Calculated properties

## gas-phase oxidative addition Pt(acac)2 + HCl → PtH(acac)2Cl, acac: acetylacetonate
PBE0-D3(BJ)//ωB97X-D3(BJ) results
remark: the same calculation in ωB97M-V missed its lab check on transition metals' reaction enthalpies; a species has a lower, rearranged form
Δ_rH(298 K): 13.7 kJ mol⁻¹

## the gas-phase reaction Sc(Me-amd)3 → Sc(Me-amd)2 + Me-amd, Me-amd: N,N'-dimethylacetamidinate
PBE0-D3(BJ) results
remark: not checked against measurements
Δ_rH(298 K): 436.9 kJ mol⁻¹
reaction entropy at 298 K and 1 bar: 184 J/(mol K)

## gas-phase reaction ZnH2 + HF → ZnHF + H2
ωB97M-V//PBE0-D3(BJ) results
remark: not checked against measurements
ΔH_rxn at 298 K: -71.6 kJ mol⁻¹
G(products) − G(reactants) at 298 K and 1 bar: -68 kJ mol⁻¹
G(products) − G(reactants) at 500 K and 1 bar: -66 kJ mol⁻¹
G(products) − G(reactants) at 700 K and 1 bar: -65 kJ mol⁻¹

## gas-phase protolysis Si(CH3)3(N(CH3)2) + N2H4 → Si(CH3)2(N(CH3)2)(NHNH2) + CH4
ωB97M-V//ωB97X-D3(BJ) results
Δ_rH(298 K): -71.6 kJ mol⁻¹
reaction Gibbs energy Δ_rG at 100 °C and 1 bar: -62.6 kJ mol⁻¹
reaction Gibbs energy Δ_rG at 200 °C and 1 bar: -60.0 kJ mol⁻¹
reaction Gibbs energy Δ_rG at 300 °C and 1 bar: -57.3 kJ mol⁻¹
reaction Gibbs energy Δ_rG at 400 °C and 1 bar: -54.7 kJ mol⁻¹

## gas-phase conversion of Rh(acac) into RhH(acac)(OH) by oxidative addition of H₂O, acac: acetylacetonate
CCSD(T)//ωB97X-D3(BJ) results
remark: the same calculation in ωB97M-V missed its lab check on transition metals' reaction enthalpies; a ground state's spin is unsure
Δ_rH(298 K): -81.2 kJ mol⁻¹

## gas-phase reaction SEt2 → SHEt + C2H4
ωB97M-V//PBE0-D3(BJ) results
remark: not checked against measurements
ΔH_rxn at 298 K: 92.0 kJ mol⁻¹
G(products) − G(reactants) at 298 K and 1 bar: 43 kJ mol⁻¹
G(products) − G(reactants) at 500 K and 1 bar: 8 kJ mol⁻¹
G(products) − G(reactants) at 700 K and 1 bar: -26 kJ mol⁻¹

## gas-phase reaction Hf(CH3O)(MeCp)2(CH3) + SiH3NHSiH3 → Hf(N(SiH3)2)(MeCp)2(CH3) + CH3OH, second reactant: a molecular model of an imide bridge; surface modeled: silicon nitride
PBE0-D3(BJ)//ωB97X-D3(BJ) results
remark: not checked against measurements
Δ_rH(298 K): 36.9 kJ mol⁻¹

## gas-phase protolysis MnCp2 + N2H4 → Mn(NH2NH)Cp + CpH
PBE0-D3(BJ)//ωB97X-D3(BJ) results
remark: the same calculation in ωB97M-V missed its lab check on transition metals' reaction enthalpies; a ground state's spin is unsure
Δ_rH(298 K): 80.3 kJ mol⁻¹

## the gas-phase reaction cyclo[CH(CH2CH3)CH2CH2CH2CH2CH2] → cyclo[CH2CH2CH2CH2CH2CH] + C2H5
RPBE//PBE0-D3(BJ) results
Δ_rH(298 K): 299.9 kJ mol⁻¹

## gas-phase reaction Al(CH3)2Cp → Al(CH3)Cp + CH3
optB88-vdW//PBE0-D3(BJ) results
remark: not checked against measurements
Δ_rH(298 K): 303.2 kJ mol⁻¹

## gas-phase reaction BH2(iBu) → BH + isobutane
r²SCAN-D4//PBE0-D3(BJ) results
remark: not checked against measurements; the program warned about an electronic state
ΔH_rxn at 298 K: 374.5 kJ mol⁻¹

## the gas-phase abstraction Ru(dmpd)2 + H → Ru(CH3C(CH2)CHC(CH2)CH2)(dmpd) + H2, dmpd: 2,4-dimethylpentadienyl
ωB97M-V//ωB97X-D3(BJ) results
remark: this method missed its lab check on transition metals' reaction enthalpies
Δ_rH(298 K): -27.5 kJ mol⁻¹
reaction Gibbs energy Δ_rG at 100 °C and 1 bar: -39.8 kJ mol⁻¹
reaction Gibbs energy Δ_rG at 200 °C and 1 bar: -42.8 kJ mol⁻¹
reaction Gibbs energy Δ_rG at 300 °C and 1 bar: -45.8 kJ mol⁻¹
reaction Gibbs energy Δ_rG at 400 °C and 1 bar: -48.7 kJ mol⁻¹